Within HSE06, a C dangling bond (backed by three Si, a C adatom over a second-layer C) with N in place of the C near the interface of SiO2 on the polar faces of 4H-SiC (0.4 Å into the a-SiO₂ from interface 1, (0001) Si face of 4H-SiC in contact with SiO₂) (remark: one site in one model) is found to have a net magnetic moment (spin only) in charge state -2 of 0.00 Bohr magnetons, a nearest-neighbour distance of the N atom (N–Si), q = -2 of 1.788 angstrom and an IAO charge of the N atom, charge state -2 of -1.05 e.

defect complex V_O + 2 H near the heterointerface of an amorphous HfO₂ film on amorphous In₂O₃ (6.5 angstroms inside the In₂O₃ (amorphous) from interface 1) was studied in HSE06 (remark: one site in one model; the passivant doesn't stay bonded at the defect), where its net magnetic moment (spin only) in charge state +4 equals 0.00 Bohr magnetons.

Within HSE06, an N vacancy near the interface of pseudomorphic Al₀.₂₅Ga₀.₇₅N on GaN(0001) (6.0 Å inside Al₀.₂₅Ga₀.₇₅N, measured from interface 1 with the Ga-polar (0001) face of GaN, bonded to 1 Al and 3 Ga) (remark: one site in one model) is found to have a net magnetic moment (spin only) in charge state +1 of 0.00 Bohr magnetons and a closest Ga–Ga distance across the vacancy at charge +1 of 3.17 angstrom.

O vacancy near the amorphous Al₂O₃/amorphous In₃GaZn₂O₈ interface (a-Al₂O₃ side, 1.2 Å from interface 1, site with 3 Al nearest neighbors) was studied in HSE06 (remark: one site in one model), where its net magnetic moment (spin only) in charge state 0 equals 0.00 Bohr magnetons and its closest Al–Al distance across the vacancy at charge 0 equals 2.75 angstrom.

Within HSE06, near-interfacial oxygen vacancy in the HfO₂/Si(001) system (amorphous HfO₂ side, 3.8 Å from Si/HfO₂ interface 1 at the upper Si(001) face, site coordinated to 4 Hf) (remark: one site in one model) is found to have a net magnetic moment (spin only) in charge state +1 of 1 Bohr magnetons, a closest Hf–Hf distance across the vacancy at charge +1 of 3.44 angstrom and a largest Hirshfeld-projected spin on any one atom, an Hf atom, charge state +1 of 0.22 Bohr magnetons.

Within HSE06, copper adatom on free-standing single-layer 1T-HfS₂ (remark: such sites, shapes and spins missed their lab check) is found to have a total magnetic moment (spin only) in charge state +1 of 0.0 Bohr magnetons, a nearest-neighbour Cu–S distance in charge state +1 of 2.24 angstrom, a height of the Cu atom above the outermost atomic plane (q = +1) of 0.67 angstrom and a Bader charge of Cu for the defect in charge state +1 of 0.51 e.

Within HSE06, V_O with added H near the a-SiO₂/a-InGaZnO₄ interface (2.2 angstroms inside the InGaZnO₄ (amorphous) from interface 2) (remark: one site in one model; the passivant doesn't stay bonded at the defect) is found to have a net magnetic moment (spin only) in charge state +3 of 0.00 Bohr magnetons, a nearest-neighbour distance of the H atom (H–O), q = +3 of 0.982 angstrom and an IAO charge of the H atom, charge state +3 of 0.39 e.

O vacancy near the amorphous HfO₂/amorphous InGaZnO₄ interface (1.4 Å deep in the a-InGaZnO₄ layer measured from interface 1, bonded to 1 Ga and 2 Zn) was studied in HSE06 (remark: one site in one model; the carrier is trapped on other atoms nearby), where its net magnetic moment (spin only) in charge state +1 equals 1 Bohr magnetons, its minimum Ga-Zn distance across the vacancy (q = +1) equals 3.72 angstrom and its largest Hirshfeld-projected spin on any one atom, an In atom, charge state +1 equals 0.19 Bohr magnetons.